Calculated properties

monoclinic hafnium oxide, nearest-neighbor Cuᵢ–La_Hf pair, charge +2, atom: Cu with 4 O at 1.80 to 1.83 Å and 2 Hf at 2.58 to 2.61 Å, part of the defect by r2SCAN => net Bader charge on Cu in the ground state 1.13 e